At the DFT-r2SCAN level, an As dangling bond (backed by one Al, one Ga and one In) with added OH near the interface of Al2O3 on As-terminated In0.5Ga0.5As(001) (1.1 Å into the In0.5Ga0.5As from interface 1, the upper As-terminated (001) face of In0.5Ga0.5As against Al2O3) (remark: one site in one model; the passivant doesn't stay bonded at the defect; the defect moves or rebonds away from this site; this method missed its lab check) shows an O-H bond length, charge state 0 of 0.962 Å, a harmonic O–H stretching wavenumber in charge state 0 of 3783 cm⁻¹, an O-H stretching-mode wavenumber including anharmonicity, charge state 0 of 3596 cm⁻¹, an O-D stretch frequency in the harmonic approximation, charge state 0 of 2754 cm⁻¹ and an O-D stretch frequency including anharmonicity, defect charge 0 of 2654 cm⁻¹.

At the DFT-r2SCAN level, a regular Si-Si bond with added H and OH near the interface of SiO2 on Si0.75Ge0.25(001) strained to Si (1.6 Å deep in Si₀.₇₅Ge₀.₂₅, measured from interface 1) (remark: one site in one model; its depth differs with its charge; this method missed its lab check) shows an O-H bond length, charge state 0 of 0.972 Å, a harmonic O–H stretching wavenumber in charge state 0 of 3522 cm⁻¹, an O-H stretching-mode wavenumber including anharmonicity, charge state 0 of 3253 cm⁻¹, an O-D stretch frequency in the harmonic approximation, charge state 0 of 2564 cm⁻¹ and an O-D stretch frequency including anharmonicity, defect charge 0 of 2422 cm⁻¹.

At the DFT-r2SCAN level, defect complex V_O + 2 H near the heterointerface of an amorphous SiO₂ film on amorphous InGaZnO₄ (a-InGaZnO₄ side of interface 2, d = 3.1 Å) (remark: one site in one model; the passivant doesn't stay bonded at the defect; this method missed its lab check) shows an O-H bond length, charge state +4 of 0.986 Å, a harmonic O–H stretching wavenumber in charge state +4 of 3353 cm⁻¹, an O-H stretching-mode wavenumber including anharmonicity, charge state +4 of 3076 cm⁻¹, an O-D stretch frequency in the harmonic approximation, charge state +4 of 2441 cm⁻¹ and an O-D stretch frequency including anharmonicity, defect charge +4 of 2296 cm⁻¹.

At the DFT-r2SCAN level, a C dangling bond (backed by three Si) with added OH near the interface of SiO2 on the polar faces of 4H-SiC (0.9 Å into the 4H-SiC from interface 2, the C face, (000-1), of 4H-SiC against SiO2) (remark: one site in one model; its depth differs with its charge; this method missed its lab check) shows an O-H bond length, charge state 0 of 0.979 Å, a harmonic O–H stretching wavenumber in charge state 0 of 3335 cm⁻¹, an O-H stretching-mode wavenumber including anharmonicity, charge state 0 of 3032 cm⁻¹, an O-D stretch frequency in the harmonic approximation, charge state 0 of 2428 cm⁻¹ and an O-D stretch frequency including anharmonicity, defect charge 0 of 2268 cm⁻¹.